| Compound | Space group | Case | measured | Method | Ionization potential (IP) [eV] |
|---|---|---|---|---|---|
| In₂TiO₃ | Pnma | (100) slab, O-terminated, with O and In beneath, from the bulk band edges | - | HSE06 | 5.05 |
| anorpiment (As₂S₃) | - | (011) slab, S-terminated, with S, As, As and S beneath, from the bulk band edges | - | HSE06 | 6.47 |
| CdIn₂SiAs₄ | I4̄2m | (001) slab, terminated by half a layer of In, with 2 As beneath, from the bulk band edges | - | HSE06 | 4.93 |
| Sr3IrO6 | P21/c | (10-1) surface, ending in O over O and O, from the bulk band edges | - | r2SCAN | 4.92 |
| WSe2 | P-6m2 | (0001) surface, ending in Se over W, Se, Se, W, Se and Se, from the bulk band edges | WSe2 (P63/mmc): ionisation energy = 5.3 eV ((0001) face, photoemission) | HSE06 | 5.23 |
| CsNaMoO4·2H2O | P212121 | (001) surface, ending in Na over O, from the bulk band edges | - | HSE06 | 7.30 |
| T2-MgAl2C2 | P-3m1 | (10-11) surface, ending in Al over C, from the bulk band edges | - | r2SCAN | 3.66 |
| SrCd₂As₂ | P3̄m1 | (0001) slab, Cd-terminated, with As beneath, from the bulk band edges | - | r2SCAN+rVV10 | 4.25 |
| Gd₃CuO₆ | P1̄ | (11̄0) slab, O-terminated, with O and O beneath, from the bulk band edges | - | r2SCAN | 6.02 |
| Ba3AsN | C2/m | (100) surface, ending in BaAs over 2 Ba, from the bulk band edges | - | r2SCAN+rVV10 | 2.95 |
| V₂Fe₃Ge₂ | R3m | (011̄2) slab, Fe-terminated, with 2 Ge beneath, from the bulk band edges | - | HSE06 | 4.85 |
| AgBiF₄ | P4/mmm | (001) slab, terminated by half a layer of Ag, with 2 F beneath, from the bulk band edges | - | HSE06 | 5.95 |
| C2H4CuN8O2 | P-1 | (010) surface, ending in NH over N, from the bulk band edges | - | HSE06 | 8.08 |
| Ba₂Mg(BO₃)₂ | R3̄m | (0001) slab, Ba-terminated, with BO₃ beneath, from the bulk band edges | - | HSE06 | 4.40 |
| Y₃MnGaS₇ | P6₃ | (101̄0) slab, terminated by half a layer of Mn, with S beneath, from the bulk band edges | - | HSE06 | 5.55 |
| CsCd₄As₃ | P4/mmm | (001) slab, terminated by half a layer of Cs, with As beneath, from the bulk band edges | - | HSE06 | 2.12 |
| BaAu₂GeSe₄ | I222 | (001) slab, AuSe₂-terminated, with BaGe beneath, from the bulk band edges | - | r2SCAN+rVV10 | 4.91 |
| Y₃In₅S₁₂ | P2₁/m | (101̄) slab, terminated by half a layer of Y, with InS beneath, from the bulk band edges | - | r2SCAN | 6.08 |
| Rb₅InPb₈ | R3̄m | (011̄2) slab, terminated by Rb (out of RbPb), with Pb (out of RbPb) and Rb beneath, from the bulk band edges | - | HSE06 | 2.28 |
| Ba₃Zn₆Si₄TeO₂₀ | C2/m | (010) slab, Si₂O₄-terminated, with Zn₂O₂ beneath, from the bulk band edges | - | HSE06 | 7.75 |
| CoCrO4 | Cmcm | (110) surface, ending in O over Cr and 2 O, from the bulk band edges | - | r2SCAN+U | 8.61 |
| BaSrMnSe3 | Pnma | (001) surface, ending in Sr over Se, from the bulk band edges | - | r2SCAN+rVV10 | 4.46 |
| Rb₃W₂Cl₉ | P6₃/mmc | (0001) slab, Rb-terminated, with 3 Cl beneath, from the bulk band edges | - | HSE06 | 5.33 |
| CsSb(PO₄)₂ | P3̄ | (101̄1) slab, terminated by half a layer of Cs, with O beneath, from the bulk band edges | - | HSE06 | 8.58 |